First-principles data

| crystal | system | functional | remark | result |
|---|---|---|---|---|
| (2×1)-reconstructed silicon (100) surface with one chlorine atom bonded to each dimer atom | one impact of a neutral 35 eV Ar atom, incident along the normal, aimed at a point 0.1 Å from the highest Si atom, on a line that passes 0.75 Å from Cl 1.9 Å above the top and 0.10 Å from Si at the top, slab at 0 K, depths below the host's highest atom, negative above it | r2SCAN molecular dynamics | one trajectory, not a mean | projectile depth at 1 fs -5.51 Å; projectile depth at 6 fs -4.86 Å; projectile depth at 11 fs -4.21 Å; projectile depth at 16.2 fs -3.57 Å; projectile depth at 21.1 fs -3.07 Å; projectile depth at 22.6 fs -2.95 Å |
| pristine Pt(111) | one impact of a neutral 4 eV Xe atom, target at 0 K, bombarded at 45° to the normal, line of incidence 1.31 and 1.61 Å from two Pt atoms in the top surface plane, depth zero at the highest host atom, negative on the vacuum side | r2SCAN molecular dynamics | one trajectory, not a mean | projectile depth at 1.3 fs -4.24 Å; projectile depth at 27.2 fs -3.79 Å; projectile depth at 53.6 fs -3.33 Å; projectile depth at 80.1 fs -2.86 Å; projectile depth at 107.4 fs -2.42 Å; projectile depth at 137 fs -2.08 Å |
| pristine W(100) | one impact of a neutral 8 eV He atom, projectile launched perpendicular to the surface, aimed to miss top-layer tungsten by 0.70 Å and tungsten 1.5 Å deep by 1.57 Å, 0 K substrate, depths taken from the highest host atom, negative above it | r2SCAN molecular dynamics | one trajectory, not a mean | projectile depth at 19.9 fs -1.16 Å; projectile depth at 23.6 fs -1.40 Å; projectile depth at 30.6 fs -1.96 Å; projectile depth at 37.5 fs -2.58 Å; projectile depth at 44.3 fs -3.22 Å; projectile depth at 51.1 fs -3.86 Å |
| rearranged form of amorphous Si3N4 with NH2 and NH | one impact of a neutral 35 eV Ar atom, incident along the normal, aimed at a point 0.1 Å from the middle of the widest gap between the top atoms, on a line that passes 1.87 Å from H 2.1 Å below the top and 0.54 Å from N 3.1 Å below the top, slab at 0 K, at the moment of the greatest force on the projectile | r2SCAN molecular dynamics | the slab is thin for this impact; one trajectory, not a mean; a learned potential made the glass | projectile depth d below the host's uppermost atom (d < 0 above it) 1.98 Å |